Computed values

| Crystal | Symmetry | Functional | Remark | Enthalpy of mixing ΔH_mix from the Cmcm end members CdAgPO4 and CdAgAsO4 [meV atom⁻¹] |
|---|---|---|---|---|
| Cd2Ag2AsPO8 | Amm2 | RPBE | doubtful: it includes the strain energy of another functional's geometry | 4.425 |